DFT results

VASP (PBEsol) gives the Fe Σ3(111) grain boundary co-doped with B and W an energy of segregation of -1.19 eV per solute, a strengthening/embrittling energy (positive if embrittling) of -0.548 eV per solute and a GB expansion δz of 0.947 angstrom.

Our DFT code (PBE) gives the B-decorated Σ7(21-30) boundary of Ru an energy of segregation of -2.14 eV per solute, a strengthening/embrittling energy (positive if embrittling) of -0.401 eV per solute, a segregation energy E$_{seg}$ of the most weakly bound solute atom of -2.14 eV and a GB expansion δz of 0.377 angstrom.

Our DFT code (PBE) predicts that the Σ3(111) grain boundary in vanadium with segregated nickel has an energy of segregation of -0.341 eV per solute, a strengthening/embrittling energy (positive if embrittling) of -0.087 eV per solute, a segregation energy E$_{seg}$ of the most weakly bound solute atom of -0.341 eV and a GB expansion δz of 0.510 angstrom.

VASP (PBEsol) predicts that the Σ3(111) grain boundary in niobium with segregated beryllium has an energy of segregation of -1.78 eV per solute, a strengthening/embrittling energy (positive if embrittling) of -1.01 eV per solute, a segregation energy E$_{seg}$ of the most weakly bound solute atom of -1.78 eV and a GB expansion δz of 0.403 angstrom.